First-principles data

DFT (PBEsol) run on Cs6OCl4 (space group R-3c), under uniaxial strain of -1% in the [0001] direction finished: ΔE vs. the undeformed cell = 0.270 meV per atom, uniaxial stress (+ tensile, − compressive) = -0.234 GPa
MACE-MPA-0+D3(BJ) (machine-learned potential) run on ordered Mg0.25Cd0.75Se (space group Amm2), under uniaxial strain of +3% in the [100] direction finished: ΔE vs. the undeformed cell = 2.621 meV per atom, uniaxial stress (+ tensile, − compressive) = 0.972 GPa
Stillinger-Weber (force field) run on HgZn3S2Te2 (space group P3m1), -1% (0001) biaxial strain finished: ΔE vs. the undeformed cell = 2.624 meV per atom, average in-plane stress (σ_xx + σ_yy)/2 (tensile > 0) = -1.717 GPa
CHGNet 0.3.0 (machine-learned potential) run on indium gallium zinc oxide (InGaZnO4) (space group R3m), +3% [0001] uniaxial strain, lateral dimensions fixed finished: ΔE vs. the undeformed cell = 6.746 meV per atom, uniaxial stress (+ tensile, − compressive) = 5.899 GPa
DFT (PBEsol) run on Bi3SbTe6, sheet, +3.2% biaxial strain in its plane finished: ΔE vs. the undeformed cell = 13.94 meV per atom, mean normal membrane stress (tension positive) = 2.041 N/m
PET-MAD-S 1.6 (machine-learned potential) run on tetratantalum hafnium pentacarbide (HfTa4C5) (space group C2/m), under uniaxial strain of -0.8% in the [010] direction finished: ΔE vs. the undeformed cell = 0.748 meV per atom, uniaxial stress (+ tensile, − compressive) = -2.495 GPa
PBE+D3(BJ) run on SbSeI (space group Pnma), -0.5% uniaxial strain along [100] finished: ΔE vs. the undeformed cell = 0.075 meV per atom, uniaxial stress (+ tensile, − compressive) = -0.139 GPa
DFT (PBE) run on face-centered cubic copper, +3% (110) biaxial strain (remark: doubtful) finished: ΔE vs. the undeformed cell = 14.60 meV per atom